GeSi3 (space group P-4m2), In substituting for Ge (site 1 of 2), 1 in 12 / DFT-r2SCAN / substitutional energy 1.2 eV
ZnZr (space group Pm-3m), neutral Zr vacancy, 32-atom cell, Zr-rich / DFT-PBEsol / defect formation energy 2.4 eV